First-principles data

Crystal  Symmetry  Case  Method  Remark  Result
Mg$_{2}$Ta$_{2}$VO$_{8}$  C2/c, #15  at T = 600 K  r2SCAN+U  -  upper cut-off frequency enclosing 50% of the integrated spectral thermal conductivity κ(ω) 57 1/cm; upper cut-off frequency enclosing 90% of the integrated spectral thermal conductivity κ(ω) 292 1/cm
La$_{6}$MnSn$_{2}$S$_{14}$  P3, #143  -  r²SCAN  -  F$_{vib}$(50 K) 33 meV per atom; F$_{vib}$(100 K) 29 meV per atom; F$_{vib}$(200 K) 10 meV per atom; F$_{vib}$(298 K) -19 meV per atom; F$_{vib}$(600 K) -152 meV per atom; F$_{vib}$(1000 K) -386 meV per atom
ordered In$_{0.875}$Al$_{0.125}$As  F-43m, #216  electrons  r2SCAN + SOC  The undoped crystal's own electrons and holes change the coefficient by 10 μV/K or more up to 10¹⁸ per cm³ at 900 K, and the second set's often at heavier doping and lower temperature too. Those values hang on the gap, and on giving electrons and holes the same relaxation time. r2SCAN usually makes a gap too narrow. HSE06 gives these bands a gap of 0.63 eV  peak τ-scaled power factor σS²/τ at 900 K under the constraint abs(S) ≥ 100 μV K⁻¹ 3.5 ×10¹⁰ W/(m K² s)
Ba$_{2}$CaTeO$_{6}$  Fm-3m, #225  electrons  r2SCAN + SOC  -  largest ratio of power factor to scattering time at room temperature 2.8 ×10¹⁰ W/(m K² s); largest ratio of power factor to scattering time at 600 K 11 ×10¹⁰ W/(m K² s); largest ratio of power factor to scattering time at 900 K 20 ×10¹⁰ W/(m K² s)
Ag$_{2}$HgSSnTe$_{3}$  Cm, no. 8  electrons as charge carriers  r2SCAN + SOC  The undoped crystal's own electrons and holes change the coefficient by 10 μV/K or more up to 10¹⁸ per cm³ at 300 K, up to 10¹⁹ at 600 K and up to 10¹⁹ at 900 K, and the second set's often at heavier doping and lower temperature too. Those values hang on the gap, and on giving electrons and holes the same relaxation time. r2SCAN usually makes a gap too narrow. HSE06 gives these bands a gap of 0.43 eV  thermopower S with 1e+18 carriers/cm³ at 600 K -143 μV/K; thermopower S with 1e+19 carriers/cm³ at 600 K -198 μV/K; thermopower S with 1e+20 carriers/cm³ at 600 K -108 μV/K
BaH$_{2}$SiP$_{4}$O$_{14}$  P-1, #2  holes  HSE06 + SOC  The holes are so heavy that they may hop rather than move in bands, which the calculation assumes  thermopower S with 1e+18 carriers/cm³ at 600 K 803 μV/K; thermopower S with 1e+19 carriers/cm³ at 600 K 604 μV/K; thermopower S with 1e+20 carriers/cm³ at 600 K 406 μV/K; thermopower S with 1e+21 carriers/cm³ at 600 K 205 μV/K
gillardite (Cu$_{3}$Ni(OH)$_{6}$Cl$_{2}$)  -  -  r2SCAN+U  -  computed energy gap 1.40 eV
CoPtIrO$_{6}$  P-31c, #163  at T = 300 K  r2SCAN+U  -  lattice thermal conductivity κ$_{L}$ in the a direction 13 W/m·K; lattice thermal conductivity κ$_{l}$ in the b direction 13 W/m·K; κ$_{lat}$ (c axis) 6.0 W/m·K
NaPt$_{3}$B  P6/mmm, #191  -  r²SCAN  -  a-axis resistivity at room temperature 9.1 μΩ-cm; electrical resistivity along the c axis at room temperature 6.5 μΩ-cm
Sr$_{2}$AlRuO$_{6}$  Fm-3m, #225  -  HSE  -  optical dielectric constant 5.17; optical refractive index 2.27; birefringence Δn 0.000; sub-bandgap reflectance 0.151; electronic polarisability 15.8 Å³ per formula unit
Ag3TaTe4  P-43m  -  r2SCAN + SOC  -  thermoelectric power of the undoped crystal at 900 K with density-of-states scattering 662 μV/K
Ba$_{5}$CrN$_{5}$  C2/m, #12  at T = 600 K  r2SCAN+rVV10  -  lattice thermal conductivity along the a axis within a single 100 nm grain 1.4 W/m·K; b-axis lattice thermal conductivity of a single 100 nm grain 1.4 W/m·K; c-axis lattice thermal conductivity of a single 100 nm grain 0.63 W/m·K